1. ZrTiNi2Ge2 [R3m], (11-20) facet, 4.0 Å film: r²SCAN ionization potential 4.04 eV
2. YAsS4 [P-1], sheet, 2 layers: HSE06+D3 ionization potential 7.28 eV